Crystal	System	Theory	Remark	Number of conduction electrons per impurity atom
rutile GeO2:Sb (P42/mnm) with Sb_Ge on 6.25% of Ge sites, 2.2×10²¹ cm⁻³	periodically repeated neutral dopants, lattice constants fixed at the undoped r2SCAN values, no SOC	LAK on r2SCAN geometries	not checked against measurements	1
ZnO (P63mc) with I on 6.25% of the O sites (2.6×10²¹ cm⁻³)	periodic array of neutral dopants, at the undoped r2SCAN lattice, no spin-orbit coupling	LAK on r2SCAN geometries	not checked against measurements; the structure may be peculiar to so small a cell	1